First-principles data

r²SCAN+rVV10 run on lanthanum yttrium selenide LaY3Se6 (space group #11), 600 K finished: cubic forces at classical thermal displacements percent of harmonic = 25, four phonon percent of heat carrying phonons scattering = 9, tunnelling percent of conductivity = 21
r²SCAN run on yttrium fluoride YF3 (space group #176), 600 K finished: cubic forces at classical thermal displacements percent of harmonic = 22, four phonon percent of heat carrying phonons scattering = 8, tunnelling percent of conductivity = 12
r²SCAN+rVV10 run on zinc iridium telluride ZnIr2Te4 (space group #227), 300 K finished: cubic forces at classical thermal displacements percent of harmonic = 15, four phonon percent of heat carrying phonons scattering = 5, tunnelling percent of conductivity = 1
r²SCAN run on BaCu(PO4)F (space group #19), 600 K finished: cubic forces at classical thermal displacements percent of harmonic = 20, four phonon percent of heat carrying phonons scattering = 18, tunnelling percent of conductivity = 43
r²SCAN+rVV10 run on SnGeTe3 (space group #162), 600 K finished: cubic forces at classical thermal displacements percent of harmonic = 29, four phonon percent of heat carrying phonons scattering = 12, tunnelling percent of conductivity = 14
r²SCAN run on B8O (space group #8), 600 K finished: cubic forces at classical thermal displacements percent of harmonic = 16, four phonon percent of heat carrying phonons scattering = 3, tunnelling percent of conductivity = 2
r²SCAN run on gallium aluminum oxide GaAlO3 (space group #33), 600 K finished: cubic forces at classical thermal displacements percent of harmonic = 18, four phonon percent of heat carrying phonons scattering = 15, tunnelling percent of conductivity = 41
r²SCAN run on garnet-type Sr3In2Ge3O12, 600 K finished: cubic forces at classical thermal displacements percent of harmonic = 22, four phonon percent of heat carrying phonons scattering = 7, tunnelling percent of conductivity = 31
r²SCAN+rVV10 run on Cs2P2S6 (space group #71), 300 K finished: cubic forces at classical thermal displacements percent of harmonic = 19, four phonon percent of heat carrying phonons scattering = 17, tunnelling percent of conductivity = 11
r²SCAN run on scheelite-type CaWO4, 600 K finished: cubic forces at classical thermal displacements percent of harmonic = 20, four phonon percent of heat carrying phonons scattering = 11, tunnelling percent of conductivity = 29
r²SCAN run on Zn2GaPN4 (space group #82), 600 K finished: cubic forces at classical thermal displacements percent of harmonic = 18, four phonon percent of heat carrying phonons scattering = 8, tunnelling percent of conductivity = 1
r²SCAN run on VO2F (space group Cc), at 600 K finished: cubic forces at classical thermal displacements percent of harmonic = 21, four phonon percent of heat carrying phonons scattering = 18, tunnelling percent of conductivity = 27